Computed values

| compound | system | method | remark | E_ads before reaction (negative = bound) [eV] | reaction energy from the separated reactants to the product [eV] |
|---|---|---|---|---|---|
| bare α-MoO3(010) | ligand transfer O* + COCl2 → O-COCl* + Cl*, which hands Cl to a top Mo atom (originally bonded to 6 O), 1.29 nm² cell | rev-vdW-DF2//r2SCAN+rVV10 | not checked against measurements; the slab may be too thin | -0.25 | 0.49 |